Calculated properties

formula & case & theory & remark & k$_{stretch}$(Au–Si) for the 4 nearest Si atoms [eV/Å²] \\
\hline
Si (silicon) & substitutional Au (Au$_{Si}$), charge state +1 & PBEsol & rough, as its electronic state depends on the k-points; the force constants are rough; sensitive to a small gap between the defect's levels & 5.7 \\